trigonal SnGe5 [P3m1, #156], P = 4.5 GPa | PBEsol | lowest q = 0 optical phonon frequency ν_opt (minus sign if imaginary): 39.16 cm-1
tetragonal Cd4MgTe5 [I-4m2, #119] | PBEsol | lowest q = 0 optical phonon frequency ν_opt (minus sign if imaginary): 28.54 cm-1
monoclinic In4SeS3 [Cm, #8], +1% equibiaxial strain in (100) | rVV10 | lowest q = 0 optical phonon frequency ν_opt (minus sign if imaginary): 42.71 cm-1
rock-salt GaTe [Fm-3m, #225], ε_[111] = -2%, uniaxial | PBEsol | lowest q = 0 optical phonon frequency ν_opt (minus sign if imaginary): 89.36 cm-1
L10 VIr [P4/mmm, #123], -0.5% equibiaxial strain in (100) | PBEsol | lowest q = 0 optical phonon frequency ν_opt (minus sign if imaginary): 182.4 cm-1
rhombohedral GaAl2B2P5 [R3m, #160] | PBEsol | lowest q = 0 optical phonon frequency ν_opt (minus sign if imaginary): 68.44 cm-1
orthorhombic ScGe2 [Cmcm, #63], -1% equibiaxial strain in (001) | PET-OMat-S (machine-learned potential) | lowest q = 0 optical phonon frequency ν_opt (minus sign if imaginary): 89.39 cm-1
Cd2Si2PSbAs2 [C2], +2% uniaxial strain along [010] | PET-MAD-S 1.6 (machine-learned potential) | lowest q = 0 optical phonon frequency ν_opt (minus sign if imaginary): 49.46 cm-1
trigonal BaLaPd2Ga2 [P-3m1, #164] | PBEsol | lowest q = 0 optical phonon frequency ν_opt (minus sign if imaginary): 59.10 cm-1
VMo3Cu4Al4 [I4mm] | PBEsol | lowest q = 0 optical phonon frequency ν_opt (minus sign if imaginary): 17.46 cm-1
Sn4GeSi3 [R3m], +4.5% shear strain between [1-100] and [0001] | r2SCAN | lowest q = 0 optical phonon frequency ν_opt (minus sign if imaginary): 30.26 cm-1
rhombohedral RuCuBi2O6 [R3, #146] | PET-OMat-S (machine-learned potential) (remark: not the ground state) | lowest q = 0 optical phonon frequency ν_opt (minus sign if imaginary): 84.54 cm-1
trigonal Ba3OS2 [P-3m1, #164] | r2SCAN | lowest q = 0 optical phonon frequency ν_opt (minus sign if imaginary): 54.14 cm-1
hexagonal SrAgSb [P6_3/mmc, #194] | PBEsol | lowest q = 0 optical phonon frequency ν_opt (minus sign if imaginary): 29.99 cm-1
orthorhombic In2AlBAs4 [Amm2, #38] | PET-OMAD-S (machine-learned potential) | lowest q = 0 optical phonon frequency ν_opt (minus sign if imaginary): 42.14 cm-1
monoclinic MgCd2PbSSe3 [Pm, #6] | BEEF-vdW | lowest q = 0 optical phonon frequency ν_opt (minus sign if imaginary): 28.46 cm-1